Compound & Symmetry & System & Theory & Remark & Result & measured \\
\hline
GaVO$_4$ & Cmcm & substitutional magnesium impurity at the gallium site & r2SCAN with HSE06 band edges & further charges may be stable & acceptor ionization energy (-1/0) 0.69 eV; acceptor level (-1/0) below E$_c$ 4.07 eV & - \\
Mg$_3$ZnSe$_4$ & P$\bar{4}$3m & vacancy on the selenium sublattice & DD-RSH-CAM & further charges may be stable & transition level (0/+2) above E$_v$ 2.49 eV; transition level (0/+2) below E$_c$ 1.63 eV; acceptor ionization energy (-1/0) 3.91 eV; acceptor level (-1/0) below E$_c$ 0.21 eV & - \\
SrSnGeO$_5$(100) slab & C2/c & top layer O, then O and SrSnGeO, from the bulk band edges & r²SCAN & - & CBM depth below vacuum 3.8 eV & - \\
TmNi4Cd(110) slab & F-43m & half a plane of Ni termination above TmNi2Cd & r²SCAN & - & electron work function 4.1 eV & - \\
CuMnTe$_4$(10$\bar{1}$) slab & P2/m & top layer half a layer of Cu, then Te & r2SCAN+rVV10 & - & electron work function 5.1 eV & - \\
cubic K$_3$Sb & Fm$\bar{3}$m & substitutional tin impurity at the antimony site & r2SCAN+rVV10 with HSE06 band edges & - & unpaired electron count at charge +1 2; unpaired electron count at charge 0 1; unpaired electron count at charge -1 0.00 & - \\
perovskite KNiF3 & Pm-3m & (100) surface, ending in KF over NiF2, from the bulk band edges & HSE & - & ionization potential 6.6 eV & - \\
NaC$_3$H$_2$O$_3$N$_3$·H$_2$O & P$\bar{1}$ & - & r2SCAN+rVV10 & - & exfoliation energy per unit area 52.8 meV/Å²; energy cost per atom of exfoliating a layer 56 meV per atom; exfoliation energy of the unrelaxed monolayer 67.8 meV/Å²; IE (monolayer) 7.24 eV & - \\
Cd3ZnTe4 & P-43m & interstitial Te, in the growth that favours it most & r2SCAN+rVV10 with HSE06 band edges & - & defect formation enthalpy with the Fermi energy at midgap 1.85 eV & - \\
CaZn$_2$P$_2$(10$\bar{1}$1) slab & P$\bar{3}$m1 & top layer Zn, then P & r²SCAN & - & out-of-plane displacement of outer zinc atoms (positive away from the slab centre) -0.50 angstrom & - \\
Mg2VO4 & I41/amd & neutral O vacancy, O-rich & r2SCAN+U & - & change in net magnetic moment 2 μ_B & - \\
BiAsTe$_3$(10$\bar{1}$) slab & P2$_1$/m & top layer 2 Te, then As, from the bulk band edges & HSE & - & ionization potential 5.2 eV & - \\
Sr2CaWO6 & P21/c & F on O's site, site 4e at 0.27 0.73 0.45, in the growth that favours it most & r2SCAN with HSE06 band edges & further charges may be stable & defect formation enthalpy with the Fermi energy at midgap -0.70 eV & - \\
Sr$_2$MgN$_2$(010) slab & Ibam & top layer Sr, then N, from the bulk band edges & r²SCAN & - & CBM depth below vacuum 0.8 eV & - \\
Mo$_{0.75}$Nb$_{0.25}$Se$_2$ & R3m & statistically disordered mixed crystal & r2SCAN+rVV10 & - & mixing enthalpy ΔH$_{mix}$ 7.1 meV per atom; regular-solution interaction parameter 0.114 eV per shared site; net spin magnetic moment per atom 0.03 μB per atom; D$_{calc}$ 6.73 g/cm3; (V − V$_{Vegard}$)/V$_{Vegard}$ -1.3 % & - \\
ZnAs & Pbca & - & r2SCAN with HSE06 band edges & - & p-type pinning energy E$_{pin}$(p) − E$_{VBM}$ -0.78 eV; n-type pinning energy below the conduction band minimum 0.21 eV & - \\
HgCdTe2 & P3m1 & Hg vacancy, in the growth that favours it most & r2SCAN+rVV10 with HSE06 band edges & further charges may be stable & formation energy in the +3 charge state with the Fermi level at the valence band maximum 1.86 eV; formation energy in the +2 charge state with the Fermi level at the valence band maximum 1.44 eV; formation energy in the 0 charge state with the Fermi level at the valence band maximum 1.27 eV; formation energy in the -2 charge state with the Fermi level at the valence band maximum 1.81 eV & - \\
KY3F10 & Fm-3m & F vacancy, site 48h at 0 0.17 0.17 & r2SCAN with HSE06 band edges & further charges may be stable & unpaired electron count at charge +1 0.00; unpaired electron count at charge 0 1; unpaired electron count at charge -1 0.00 & - \\
K$_4$Ge(P$_2$S$_6$)$_2$(001) slab & C2/c & top layer KS, then 2 S, from the bulk band edges & r2SCAN+rVV10 & - & ionization potential 5.6 eV & - \\
TbCu4Ag(110) slab & F-43m & TbCu2Ag termination above 2 Cu & r²SCAN & - & electron work function 3.3 eV & - \\
Ta2O5 & Pmmn & (110) surface, ending in O over TaO, from the bulk band edges & HSE & - & CBM depth below vacuum 3.8 eV & Ta2O5 (phase not stated): electron affinity 3.3 eV \\
Zr2CO & C2/c & (010) surface, ending in O (out of Zr2CO) over Zr2C (out of Zr2CO) and Zr2CO & r²SCAN & - & specific surface energy 2.3 J m⁻² & - \\
ZrGeO$_4$(101) slab & I4$_1$/amd & top layer Zr, then 2 O, from the bulk band edges & HSE & - & CBM depth below vacuum 1.2 eV & - \\
Ca2Ge & Pnma & (100) surface, ending in Ca over Ca and 2 Ge & r²SCAN & - & specific surface energy 0.7 J m⁻² & - \\